crystal, symmetry, system, functional, remark, calculated smallest direct gap [eV], measured
monoclinic SnGe2N4, "P2_1/m, No. 11", "(100) biaxial strain, ε = -1.5%", DFT-LDA, -, 1.233, -
Hf2TiS3Se3, -, two-dimensional crystal, HSE, -, 1.607, -
orthorhombic In2GaAlSb4, "Pmm2, No. 25", +3% axial strain in the [010] direction, r²SCAN, -, 0.297, -
rhombohedral Li2NbBiO6, "R-3, No. 148", +1.5% axial strain in the [0001] direction, GGA-PBE, -, 1.776, -
trigonal ordered MgS0.5Se0.5, "P3m1, No. 156", -, PBE+D3, -, 2.759, -
macedonite (lead titanium oxide), -, "(001) biaxial strain, ε = +1.6%", revTPSS, -, 1.684, -
trigonal ScIn3Al2N6, "P3m1, No. 156", +1.5% axial strain in the [0001] direction, GGA-PBEsol, -, 0.687, -
cubic Rb4GeS4, "P-43m, No. 215", -, revTPSS, -, 2.619, -
tetragonal CaPbZrTiO6, "P4mm, No. 99", -, HSE, -, 4.241, -
CuAu-ordered Ga0.5Al0.5N, -, pressurized to 12 GPa, GW (G0W0 from PBE), -, 4.800, -
cubic magnesia, "Fm-3m, No. 225", "(001) biaxial strain, ε = +3%", HSE06@PBE, -, 6.019, unstrained MgO (Fm-3m): band gap = 7.8 eV (direct)
YbTe, Fm-3m, on the lattice of EuTe, HSE, 4f levels left out, 3.321, -